{"compound": "K2Mg(CO3)2", "space_group": "R-3m", "system": "electrons", "method": "HSE06 + SOC", "thermoelectric power at 600 K and a carrier density of 1e+18 cm⁻³ [uV/K]": -590, "thermoelectric power at 600 K and a carrier density of 1e+19 cm⁻³ [uV/K]": -392, "thermoelectric power at 600 K and a carrier density of 1e+20 cm⁻³ [uV/K]": -203, "thermoelectric power at 600 K and a carrier density of 1e+21 cm⁻³ [uV/K]": -64}
{"compound": "NH6PO4", "space_group": "I-42d", "system": "holes", "method": "r²SCAN + SOC", "remark": "The holes are so heavy that they may hop rather than move in bands, which the calculation assumes", "thermoelectric power at 600 K and a carrier density of 1e+18 cm⁻³ [uV/K]": 864, "thermoelectric power at 600 K and a carrier density of 1e+19 cm⁻³ [uV/K]": 666, "thermoelectric power at 600 K and a carrier density of 1e+20 cm⁻³ [uV/K]": 467, "thermoelectric power at 600 K and a carrier density of 1e+21 cm⁻³ [uV/K]": 268}
{"compound": "monoclinic Ag₂HgSiSe₃S", "space_group": "Cm", "system": "electron transport", "method": "HSE06 + SOC", "thermoelectric power at 600 K and a carrier density of 1e+18 cm⁻³ [uV/K]": -377, "thermoelectric power at 600 K and a carrier density of 1e+19 cm⁻³ [uV/K]": -191, "thermoelectric power at 600 K and a carrier density of 1e+20 cm⁻³ [uV/K]": -71}
{"compound": "cubic GaTaF₆", "space_group": "Fm3̄m", "system": "holes", "method": "r²SCAN + SOC", "thermoelectric power at 600 K and a carrier density of 1e+18 cm⁻³ [uV/K]": 715, "thermoelectric power at 600 K and a carrier density of 1e+19 cm⁻³ [uV/K]": 517, "thermoelectric power at 600 K and a carrier density of 1e+20 cm⁻³ [uV/K]": 320, "thermoelectric power at 600 K and a carrier density of 1e+21 cm⁻³ [uV/K]": 138}
{"compound": "KC6O3NH2Cl2", "space_group": "P-1", "system": "electrons", "method": "r²SCAN + SOC", "remark": "The undoped crystal's own electrons and holes change the coefficient by 10 μV/K or more up to 10¹⁸ per cm³ at 900 K, and the second set's often at heavier doping and lower temperature too. Those values hang on the gap, and on giving electrons and holes the same relaxation time. r2SCAN usually makes a gap too narrow. HSE06 gives these bands a gap of 2.19 eV; The electrons are so heavy that they may hop rather than move in bands, which the calculation assumes", "thermoelectric power at 600 K and a carrier density of 1e+18 cm⁻³ [uV/K]": -754, "thermoelectric power at 600 K and a carrier density of 1e+19 cm⁻³ [uV/K]": -556, "thermoelectric power at 600 K and a carrier density of 1e+20 cm⁻³ [uV/K]": -357, "thermoelectric power at 600 K and a carrier density of 1e+21 cm⁻³ [uV/K]": -157}
{"compound": "SnI2", "space_group": "C2/m", "system": "holes", "method": "r²SCAN + SOC", "thermoelectric power at 600 K and a carrier density of 1e+18 cm⁻³ [uV/K]": 629, "thermoelectric power at 600 K and a carrier density of 1e+19 cm⁻³ [uV/K]": 432, "thermoelectric power at 600 K and a carrier density of 1e+20 cm⁻³ [uV/K]": 243, "thermoelectric power at 600 K and a carrier density of 1e+21 cm⁻³ [uV/K]": 85}
{"compound": "tetragonal Zn₂SiS₄", "space_group": "I4̄2m", "system": "electron transport", "method": "HSE06 + SOC", "thermoelectric power at 600 K and a carrier density of 1e+18 cm⁻³ [uV/K]": -462, "thermoelectric power at 600 K and a carrier density of 1e+19 cm⁻³ [uV/K]": -268, "thermoelectric power at 600 K and a carrier density of 1e+20 cm⁻³ [uV/K]": -122, "thermoelectric power at 600 K and a carrier density of 1e+21 cm⁻³ [uV/K]": -85}
{"compound": "rhombohedral LuBi₃O₆", "space_group": "R3̄", "system": "electron transport", "method": "HSE06 + SOC", "thermoelectric power at 600 K and a carrier density of 1e+18 cm⁻³ [uV/K]": -697, "thermoelectric power at 600 K and a carrier density of 1e+19 cm⁻³ [uV/K]": -499, "thermoelectric power at 600 K and a carrier density of 1e+20 cm⁻³ [uV/K]": -302, "thermoelectric power at 600 K and a carrier density of 1e+21 cm⁻³ [uV/K]": -114}
{"compound": "monoclinic TlPO₃", "space_group": "P2₁/c", "system": "electron transport", "method": "r²SCAN + SOC", "thermoelectric power at 600 K and a carrier density of 1e+18 cm⁻³ [uV/K]": -579, "thermoelectric power at 600 K and a carrier density of 1e+19 cm⁻³ [uV/K]": -382, "thermoelectric power at 600 K and a carrier density of 1e+20 cm⁻³ [uV/K]": -189, "thermoelectric power at 600 K and a carrier density of 1e+21 cm⁻³ [uV/K]": -45}
{"compound": "rhombohedral Cu₃NbTe₃S", "space_group": "R3m", "system": "holes", "method": "HSE06 + SOC", "thermoelectric power at 600 K and a carrier density of 1e+18 cm⁻³ [uV/K]": 470, "thermoelectric power at 600 K and a carrier density of 1e+19 cm⁻³ [uV/K]": 276, "thermoelectric power at 600 K and a carrier density of 1e+20 cm⁻³ [uV/K]": 114, "thermoelectric power at 600 K and a carrier density of 1e+21 cm⁻³ [uV/K]": 69}
{"compound": "rhombohedral Sr₆CaZr(BO₃)₆", "space_group": "R3̄", "system": "electron transport", "method": "HSE06 + SOC", "remark": "The electrons are so heavy that they may hop rather than move in bands, which the calculation assumes", "thermoelectric power at 600 K and a carrier density of 1e+18 cm⁻³ [uV/K]": -782, "thermoelectric power at 600 K and a carrier density of 1e+19 cm⁻³ [uV/K]": -584, "thermoelectric power at 600 K and a carrier density of 1e+20 cm⁻³ [uV/K]": -385, "thermoelectric power at 600 K and a carrier density of 1e+21 cm⁻³ [uV/K]": -186}
{"compound": "tetragonal CuMg₂GaS₄", "space_group": "I4̄2m", "system": "electron transport", "method": "HSE06 + SOC", "thermoelectric power at 600 K and a carrier density of 1e+18 cm⁻³ [uV/K]": -404, "thermoelectric power at 600 K and a carrier density of 1e+19 cm⁻³ [uV/K]": -214, "thermoelectric power at 600 K and a carrier density of 1e+20 cm⁻³ [uV/K]": -73}
{"compound": "trigonal YScWO₆", "space_group": "P3̄1c", "system": "holes", "method": "HSE06 + SOC", "thermoelectric power at 600 K and a carrier density of 1e+18 cm⁻³ [uV/K]": 855, "thermoelectric power at 600 K and a carrier density of 1e+19 cm⁻³ [uV/K]": 657, "thermoelectric power at 600 K and a carrier density of 1e+20 cm⁻³ [uV/K]": 458, "thermoelectric power at 600 K and a carrier density of 1e+21 cm⁻³ [uV/K]": 260}
{"compound": "C20H12FeN8Pd", "space_group": "P-1", "system": "holes", "method": "r²SCAN + SOC", "thermoelectric power at 600 K and a carrier density of 1e+18 cm⁻³ [uV/K]": 754, "thermoelectric power at 600 K and a carrier density of 1e+19 cm⁻³ [uV/K]": 556, "thermoelectric power at 600 K and a carrier density of 1e+20 cm⁻³ [uV/K]": 359, "thermoelectric power at 600 K and a carrier density of 1e+21 cm⁻³ [uV/K]": 169}
{"compound": "tetragonal PbPdF₄", "space_group": "I4/mcm", "system": "electron transport", "method": "r²SCAN + SOC", "remark": "The undoped crystal's own electrons and holes change the coefficient by 10 μV/K or more up to 10¹⁸ per cm³ at 900 K, and the second set's often at heavier doping and lower temperature too. Those values hang on the gap, and on giving electrons and holes the same relaxation time. r2SCAN usually makes a gap too narrow. HSE06 gives these bands a gap of 2.87 eV", "thermoelectric power at 600 K and a carrier density of 1e+18 cm⁻³ [uV/K]": -618, "thermoelectric power at 600 K and a carrier density of 1e+19 cm⁻³ [uV/K]": -421, "thermoelectric power at 600 K and a carrier density of 1e+20 cm⁻³ [uV/K]": -233, "thermoelectric power at 600 K and a carrier density of 1e+21 cm⁻³ [uV/K]": -101}
{"compound": "tetragonal Ag₂CuTaTe₄", "space_group": "P4̄2m", "system": "holes", "method": "r²SCAN + SOC", "thermoelectric power at 600 K and a carrier density of 1e+18 cm⁻³ [uV/K]": 560, "thermoelectric power at 600 K and a carrier density of 1e+19 cm⁻³ [uV/K]": 365, "thermoelectric power at 600 K and a carrier density of 1e+20 cm⁻³ [uV/K]": 192, "thermoelectric power at 600 K and a carrier density of 1e+21 cm⁻³ [uV/K]": 76}